fluorinated (-111) face of monoclinic-phase HfO2 carrying 18.3 fluorine atoms per square nanometer, S atom (in F3S, which has no bond to the surface; bonded to 3 F) of reacted SF4 (split into F3S (with no bond to the surface) and F (on Hf)), at a coverage of 0.76/nm² by HSE06 ΔSCF on r2SCAN+rVV10 geometries (remark: not checked against measurements; the surface is metastable, as it has a lower form; other products may be lower; less sure, as electrons probably drifted into a level that the hole pulls down) => core-level S 2p3/2 binding-energy shift (relative to S bonded to 4 F in gaseous SF4) 0.91 eV